Calculated properties

Task: estimate the a learned potential, on a structure that the potential relaxed and DFT didn't result for Ca2CuAlO4 (space group P4/mmm).
Answer: volume after relaxation with a machine-learning interatomic potential instead of DFT 12.59 Å3/atom, E_f (MLIP energy and geometry, not DFT-relaxed) -2.792 eV atom⁻¹ and MLIP energy above competing phases (MLIP-relaxed structure, no DFT relaxation) 70 meV atom⁻¹

Q: What does HSE06 hybrid DFT give for B4As3S4 (space group P-3)?
A: The calculated VBM–CBM gap is 2.0 eV.

Q: What does r2SCAN meta-GGA give for a dilute Sb solute in Ag9Au17Sb (space group Imm2)?
A: The enthalpy of solution of the dopant is 0.54 eV, the dissolution energy per dopant atom at saturation is 0.61 eV, the solute misfit volume ΔV is 7.2 Å^3 and the dopant–vacancy binding energy is 0.26 eV.

Task: estimate the r2SCAN meta-GGA result for interstitial Cu (Cu_{i}) in Na7Bi2Nb5O21 (space group R3).
Answer: binding energy for single-Cu insertion -0.73 eV, relaxation volume of one Cu interstitial 28.6 Å^3 and net cell magnetic moment change ΔM for one added Cu atom 1 μ_B

Q: What does r2SCANh give for Li2HfSe3 (space group C2/m)?
A: The ΔHf is -1.6 eV atom⁻¹.

Task: estimate the r2SCAN meta-GGA result for Li2Mg22N7F25 (space group P4/mmm).
Answer: theoretical density 3.15 g/cc, E_compound − E_competing phases 38 meV atom⁻¹ and energy of cohesion 4.58 eV atom⁻¹

Task: estimate the r2SCAN meta-GGA result for Y3Cu5 (space group P-62m).
Answer: compression modulus 66 GPa

Task: estimate the HSE06 hybrid DFT result for YAlI6 (space group Fdd2).
Answer: calculated direct gap Eg^dir 3.04 eV and calculated band gap with SOC 2.58 eV

Q: What does r2SCAN meta-GGA give for SrMo2O7 (space group R-3m)?
A: The average volume per atom is 27 Å3/atom.

Task: estimate the r2SCAN+rVV10, against HSE06's band edges result for interstitial H (H_{i}) in CdAs2 (space group I4122).
Answer: defect formation energy of interstitial hydrogen in the +1 charge state for EF at the top of the valence band 0.75 eV

Task: estimate the r2SCAN meta-GGA result for LiSc6HfTa2C6Cl6 (space group C2/m).
Answer: average volume per atom 15 Å3/atom

Task: estimate the r2SCAN+rVV10 result for BaCdSiSe4 (space group Fdd2).
Answer: theoretical density 4.83 g/cc, E_compound − E_competing phases -10 meV atom⁻¹ and energy of cohesion 3.92 eV atom⁻¹

Q: What does r2SCAN+rVV10 give for Hf10Ta2Be4CdSi8Te4 (space group C2/m)?
A: The compression modulus is 68 GPa.

Q: What does r2SCAN+rVV10 give for Cs10Ge4Te3 (space group P-42m)?
A: The theoretical density is 4.12 g/cc, the E_compound − E_competing phases is 44 meV atom⁻¹ and the energy of cohesion is 2.63 eV atom⁻¹.

Task: estimate the r2SCAN meta-GGA result for Co2NbAl (space group P63/mmc).
Answer: total magnetic moment per atom 0.0 Bohr magnetons per atom
Experimentally, Co2NbAl (Fm-3m) has a saturation moment per atom of 0.338 μB (at 4.2 or 5 K).

Task: estimate the HSE06 hybrid DFT result for CuHgSiPS2 (space group C2/m).
Answer: ΔHf -0.3 eV atom⁻¹

Task: estimate the r2SCAN meta-GGA result for Sc2Hf3N6 (space group C2/m).
Answer: average volume per atom 13 Å3/atom

Task: estimate the r2SCAN+U result for NiSbAsO4 (space group Pmc21).
Answer: total magnetic moment per atom 0.0 Bohr magnetons per atom

Q: What does band alignment (HSE06, as a correction to r2SCAN) give for a (010)-oriented surface of double perovskite Ca2MgWO6 (against: GaN) (remark: about 0.4 eV more on a face of like energy)?
A: The HSE06 limiting barrier height from GaN at the most stable surface is 0.07 eV.

Q: What does r2SCAN meta-GGA give for Sc2O3 (space group R-3m)?
A: The theoretical density is 3.49 g/cc and the energy of cohesion is 6.96 eV atom⁻¹.
In the lab, Sc2O3 (Ia-3) shows a cohesive energy of 7.07 eV per atom (heats of formation). In the lab, Sc2O3 (cubic, Ia-3) shows a density of 3860 kg/m³.

Task: estimate the HSE06 hybrid DFT result for x-Ca2SiO4 (space group P21/c).
Answer: calculated direct gap Eg^dir 6.13 eV

Q: What does r2SCAN meta-GGA give for BaSiC3 (space group R-3m)?
A: The shear modulus is 62 GPa and the elastic modulus is 156 GPa.

Q: What does r2SCAN meta-GGA give for Bi2MgO6 (space group P42/mnm)?
A: The electronic part of the relative permittivity at the r²SCAN level is 5.91.

Task: estimate the r2SCAN meta-GGA result for BiInO3 (space group I4/m).
Answer: theoretical density 7.14 g/cc, E_compound − E_competing phases 161 meV atom⁻¹ and energy of cohesion 4.02 eV atom⁻¹